Computed values

| Compound | Space group | Case | Method | Remark | Result |
|---|---|---|---|---|---|
| Au2Sc | I4/mmm | - | r2SCAN + Boltzmann transport with electron-phonon scattering | this method missed its lab check | electron-phonon resistivity at 295 K along [100] 9.44 μΩ·cm; phonon-limited electrical resistivity along c at 295 K 11.1 μΩ·cm; resistivity due to phonon scattering at T = 295 K (1/σ_avg, with σ averaged over directions) 9.93 μΩ·cm; EMFP at 295 K (ρλ product / phonon-limited resistivity) 16.3 nm |
| CoYC2 | Amm2 | axes a < b < c | r2SCAN + Boltzmann transport with electron-phonon scattering | this method missed its lab check | electron-phonon resistivity at 295 K along [100] 47.5 μΩ·cm; b-axis phonon-limited resistivity at 295 K 73.7 μΩ·cm; phonon-limited electrical resistivity along c at 295 K 56.9 μΩ·cm; resistivity due to phonon scattering at T = 295 K (1/σ_avg, with σ averaged over directions) 57.5 μΩ·cm; EMFP at 295 K (ρλ product / phonon-limited resistivity) 4.92 nm |
| CrB-type HfAl | Cmcm | axes a < c < b | r2SCAN + Boltzmann transport with electron-phonon scattering | this method missed its lab check | electron-phonon resistivity at 295 K along [100] 14.8 μΩ·cm; b-axis phonon-limited resistivity at 295 K 40.9 μΩ·cm; phonon-limited electrical resistivity along c at 295 K 34.9 μΩ·cm; resistivity due to phonon scattering at T = 295 K (1/σ_avg, with σ averaged over directions) 24.8 μΩ·cm; EMFP at 295 K (ρλ product / phonon-limited resistivity) 5.24 nm |
| L12 Ir3Ta | - | - | r2SCAN + Boltzmann transport | this method missed its lab check | ρph(295 K) 7.72 μΩ·cm; ρph(373 K) 10.0 μΩ·cm; ρph(673 K) 18.8 μΩ·cm |
| β-WB | - | - | RPBE + Boltzmann transport | the same calculation in r2SCAN missed its lab check | electron-phonon resistivity at 295 K along [100] 18.2 μΩ·cm; b-axis phonon-limited resistivity at 295 K 13.8 μΩ·cm; phonon-limited electrical resistivity along c at 295 K 12.9 μΩ·cm; orientationally averaged phonon-limited resistivity at 295 K 14.7 μΩ·cm |
| Cu2TiAl | Fm-3m | - | r2SCAN + Boltzmann transport with electron-phonon scattering | this method missed its lab check | ρph(295 K) 15.5 μΩ·cm; EMFP at 295 K (ρλ product / phonon-limited resistivity) 7.42 nm |
| Mg | I4/mmm | - | r2SCAN + Boltzmann transport with electron-phonon scattering | in the main functional it relaxed into a higher symmetry; the lattice has imaginary phonons at 295 K in one or more functionals | electron-phonon resistivity at 295 K along [100] 3.29 μΩ·cm; phonon-limited electrical resistivity along c at 295 K 3.29 μΩ·cm; resistivity due to phonon scattering at T = 295 K (1/σ_avg, with σ averaged over directions) 3.29 μΩ·cm; EMFP at 295 K (ρλ product / phonon-limited resistivity) 24.8 nm |
| AlB2-type TaB2 | P6/mmm | - | RPBE + Boltzmann transport | the same calculation in r2SCAN missed its lab check | electron-phonon resistivity at 295 K along [100] 11.8 μΩ·cm; phonon-limited electrical resistivity along c at 295 K 11.7 μΩ·cm; orientationally averaged phonon-limited resistivity at 295 K 11.8 μΩ·cm |
| ZnAg2Mg | Fm-3m | - | r2SCAN + Boltzmann transport | this method missed its lab check | ρph(295 K) 4.71 μΩ·cm; ρph(373 K) 6.01 μΩ·cm; ρph(673 K) 11.0 μΩ·cm |
| BeAu2 | I4/mmm | - | PBEsol + Boltzmann transport | the same calculation in r2SCAN missed its lab check | electron-phonon resistivity at 295 K along [100] 6.72 μΩ·cm; phonon-limited electrical resistivity along c at 295 K 6.87 μΩ·cm; orientationally averaged phonon-limited resistivity at 295 K 6.77 μΩ·cm |
| C40 NbSi2 | P6222 | - | PBEsol + Boltzmann transport | the same calculation in r2SCAN missed its lab check | electron-phonon resistivity at 295 K along [100] 40.7 μΩ·cm; phonon-limited electrical resistivity along c at 295 K 22.1 μΩ·cm; orientationally averaged phonon-limited resistivity at 295 K 31.8 μΩ·cm |
| In2IrLi | Fm-3m | - | r2SCAN + Boltzmann transport with electron-phonon scattering | this method missed its lab check | ρph(295 K) 8.98 μΩ·cm; EMFP at 295 K (ρλ product / phonon-limited resistivity) 10.9 nm |
| B33 NiTi | Cmcm | axes a < c < b | r2SCAN + Boltzmann transport with electron-phonon scattering | this method missed its lab check | electron-phonon resistivity at 295 K along [100] 20.7 μΩ·cm; b-axis phonon-limited resistivity at 295 K 35.8 μΩ·cm; phonon-limited electrical resistivity along c at 295 K 25.9 μΩ·cm; resistivity due to phonon scattering at T = 295 K (1/σ_avg, with σ averaged over directions) 26.1 μΩ·cm; EMFP at 295 K (ρλ product / phonon-limited resistivity) 7.85 nm |
| V2B3 | Cmcm | - | PBEsol + Boltzmann transport | the same calculation in r2SCAN missed its lab check | electron-phonon resistivity at 295 K along [100] 11.5 μΩ·cm; b-axis phonon-limited resistivity at 295 K 14.6 μΩ·cm; phonon-limited electrical resistivity along c at 295 K 8.94 μΩ·cm; orientationally averaged phonon-limited resistivity at 295 K 11.2 μΩ·cm |
| AlMgSi | Pnma | - | RPBE + Boltzmann transport | the same calculation in r2SCAN missed its lab check | electron-phonon resistivity at 295 K along [100] 31.7 μΩ·cm; b-axis phonon-limited resistivity at 295 K 8.50 μΩ·cm; phonon-limited electrical resistivity along c at 295 K 11.2 μΩ·cm; orientationally averaged phonon-limited resistivity at 295 K 12.6 μΩ·cm |
| D022 Al3Hf | I4/mmm | D022 structure | PBEsol + Boltzmann transport | the same calculation in r2SCAN missed its lab check | electron-phonon resistivity at 295 K along [100] 9.52 μΩ·cm; phonon-limited electrical resistivity along c at 295 K 10.2 μΩ·cm; orientationally averaged phonon-limited resistivity at 295 K 9.73 μΩ·cm |
| CuAu3 | Pm-3m | - | RPBE + Boltzmann transport | the same calculation in r2SCAN missed its lab check | ρph(295 K) 5.20 μΩ·cm; ρph(373 K) 6.60 μΩ·cm; ρph(673 K) 11.9 μΩ·cm |
| FeSi-type AlPt | - | - | r2SCAN + SOC + Boltzmann transport | the same calculation in r2SCAN missed its lab check | ρph(295 K) 29.0 μΩ·cm; ρph(373 K) 36.7 μΩ·cm; ρph(673 K) 62.7 μΩ·cm |
| Li | Im-3m | - | r2SCAN + Boltzmann transport | - | ρph(295 K) 9.87 μΩ·cm; ρph(373 K) 12.8 μΩ·cm; ρph(673 K) 23.6 μΩ·cm |
| L12 Ni3Sn | Pm-3m | - | r2SCAN + Boltzmann transport with electron-phonon scattering | this method missed its lab check | ρph(295 K) 35.5 μΩ·cm; EMFP at 295 K (ρλ product / phonon-limited resistivity) 8.53 nm |
| WC-type MoP | - | - | RPBE + Boltzmann transport | the same calculation in r2SCAN missed its lab check | electron-phonon resistivity at 295 K along [100] 12.8 μΩ·cm; phonon-limited electrical resistivity along c at 295 K 9.41 μΩ·cm; orientationally averaged phonon-limited resistivity at 295 K 11.4 μΩ·cm |
| CaIn | Pm-3m | - | RPBE + Boltzmann transport with electron-phonon scattering | the same calculation in r2SCAN missed its lab check; the lattice has imaginary phonons at 295 K in one or more functionals | ρph(295 K) 15.9 μΩ·cm; EMFP at 295 K (ρλ product / phonon-limited resistivity) 7.85 nm |
| In3Rh2Ti3 | P-62m | - | r2SCAN + Boltzmann transport with electron-phonon scattering | this method missed its lab check; may not be converged | electron-phonon resistivity at 295 K along [100] 101 μΩ·cm; phonon-limited electrical resistivity along c at 295 K 31.5 μΩ·cm; resistivity due to phonon scattering at T = 295 K (1/σ_avg, with σ averaged over directions) 58.1 μΩ·cm; EMFP at 295 K (ρλ product / phonon-limited resistivity) 4.62 nm |
| L21 ZnNi2Ge | - | - | PBEsol + Boltzmann transport | the same calculation in r2SCAN missed its lab check; the mean free path is too short for Boltzmann transport to be reliable | ρph(295 K) 16.5 μΩ·cm; ρph(373 K) 21.1 μΩ·cm; ρph(673 K) 38.2 μΩ·cm |